Simulation summary

Calculations on a (101̄0)-oriented surface of intermetallic Zr₃Rh₂PdAl₃ [No. 189] (18.5 Å thick film) with hybrid DFT (HSE06) (remark: doubtful: it includes the strain energy of another functional's geometry) yield a surface energy γ of 2.20 J/m^2. Calculations on the (11-20) surface of Mg4PtPdGe2 [P-6m2] (6.6 Å film) with PET-MAD-S 1.6 (machine-learned potential) yield a surface energy γ of 1.00 J/m^2. Calculations on the (010) surface of Mg2Zn3SSe4 [Cm] (8.1 Å film) with r2SCAN+SOC (remark: doubtful: it includes the strain energy of another functional's geometry) yield a surface energy γ of 0.48 J/m^2. With BLYP, we obtain for a (101̄1)-oriented surface of indium [No. 176] (8.2 Å thick film) (remark: doubtful: it includes the strain energy of another functional's geometry) a surface energy γ of 0.08 J/m^2. In experiments on In (phase not stated), the mean surface energy is 0.674 J/m² (high temperature, printed temperature unit doubtful).